In the lab, ZnSe (α, F-43m) shows a formation enthalpy of -164.5 kJ/mol (298.15 K, vapour pressure).
Task: estimate the DFT (LDA) result for ZnSe (P63/mmc).
Answer: ΔHf -0.4 eV/atom

Task: estimate the DFT (r2SCAN) result for hexagonal W2CSi (P-6m2).
Answer: ΔHf 0.0 eV/atom

Q: What does DFT (r2SCAN) give for SnAl2C2 (P-3m1)?
A: The ΔHf is 0.3 eV/atom.

Task: estimate the DFT (PBE) result for hexagonal YLiGe (P63mc).
Answer: ΔHf -0.7 eV/atom

Q: What does DFT (r2SCAN) give for orthorhombic TaNbCN (Pmm2)?
A: The ΔHf is -0.8 eV/atom.

Task: estimate the DFT (PBEsol) result for tetragonal TiMoC (I41md).
Answer: ΔHf -0.5 eV/atom

Task: estimate the DFT (PBEsol) result for tetragonal LuNiBC (P4/nmm).
Answer: ΔHf -0.6 eV/atom

Q: What does SCAN give for AlBNP (R3m) (remark: doubtful: it includes the strain energy of another functional's geometry)?
A: The ΔHf is -0.9 eV/atom.

Q: What does DFT (LDA) give for trigonal MgCdZnTe3 (P3m1)?
A: The ΔHf is -0.5 eV/atom.

Q: What does DFT (PBE) give for trigonal TaTi2C3 (P-3m1) (remark: doubtful: it includes the strain energy of another functional's geometry)?
A: The ΔHf is -0.9 eV/atom.

Q: What does PET-OMAD-S (machine-learned potential) give for tetragonal Al2GaP2As (I-4m2)?
A: The ΔHf is -0.5 eV/atom.

Q: What does DFT (PBEsol) give for TaHfN (P4/nmm)?
A: The ΔHf is -0.9 eV/atom.